DFT results

| formula | space group | case | functional | remark | energy of formation [eV] |
|---|---|---|---|---|---|
| monoclinic Hf3Zr4TiN8 | Cm | neutral zirconium-site vacancy (site 3 of 4), 48-atom supercell, referenced to the pure elements | r2SCAN meta-GGA | - | 2.5 |
| YWN3 | R3c | neutral Y-on-W antisite, 40-atom cell, from the pure elements | r2SCAN meta-GGA | - | 3.5 |
| tetragonal Y2MnPt3Al4 | P-4m2 | neutral platinum-site vacancy (5-fold site), 30-atom supercell, referenced to the pure elements | DFT (PBEsol) | doubtful: it relaxed to a cell whose proportions differ from the given one's by over 8% | 3.0 |
| chalcopyrite ZnGeSb2 | - | neutral antimony-site vacancy, 32-atom supercell, referenced to the pure elements | PET-MAD-S 1.6 (machine-learned potential) | - | 1.9 |